Computed values

hybrid DFT (HSE06) run on beta-carborundum, N_{C}–Va_{Si}, 3C polytype, charge 0, spin 3/2, about C3v symmetry, nucleus: C with 4 Si at 1.88 to 1.90 Å, 2.91 Å from the atom with the most spin, mean of 3 alike (remark: a state with opposed spins is lower; not HSE06's ground state) finished: ¹³C hyperfine tensor eigenvalue with the smallest absolute value = 4.63 MHz, middle principal component of the carbon-13 HFC tensor (ordered by magnitude) = 4.68 MHz, ¹³C hyperfine tensor eigenvalue with the largest absolute value = 9.52 MHz, core contribution to A_iso(¹³C) = -1.55 MHz